First-principles data

1. Mg3MnO4 (I4/mmm), (100) surface, 4.3 Å film: BEEF-vdW (remark: not the ground state) E_vac − E_VBM 2.98 eV
2. CdZn2S2Te (P3m1), (11-20) surface, 10.2 Å thick film: HISS E_vac − E_VBM 6.11 eV
3. Rb2CdF2Cl2, (100) film, about 9 Å thick (on the ordered crystal's own axes), with Zn for the outermost Cd: r2SCAN E_vac − E_VBM 6.25 eV
4. orthorhombic LaYO3 (Pnma), (100) surface, 6.0 Å thick film: r2SCAN E_vac − E_VBM 5.37 eV